First-principles data

Formula; Symmetry; Theory; Result
tetragonal AlFe6V; P4/mmm, no. 123; r2SCAN; Fermi-level density of states 0.52 per eV per atom
monoclinic PtRh6Cr2; C2/m, no. 12; r2SCAN; "Fermi-level DOS including spin-orbit effects 1.04 per eV per atom; cohesion energy calculated with SO coupling 4.98 eV per atom"
monoclinic Pt7Sc3Si4; C2/m, no. 12; r2SCAN; "Pt–Si nearest-neighbor distance 2.32 Å; Sc–Si nearest-neighbor distance 2.86 Å"
monoclinic cesium metaniobate; P21/c, no. 14; HSE06; "calculated minimum vertical gap between the valence and conduction bands 5.10 eV; calculated fundamental gap including spin–orbit effects 5.05 eV"
HfTiRh; P4/nmm; r2SCAN; V/N 16.9 Å^3/atom
TiTaPt2; P4/mmm; r2SCAN; "magnetization 0.13 T; Fermi-level spin polarization 12 %"
rhombohedral Fe9Hf2Y; R-3m, no. 166; r2SCAN; "Fermi-level DOS including spin-orbit effects 0.44 per eV per atom; cohesion energy calculated with SO coupling 4.93 eV per atom"
AgBi3O2(PO4)2; P1; r2SCAN; "C45 8.9 GPa; C46 -0.9 GPa; C56 9.0 GPa"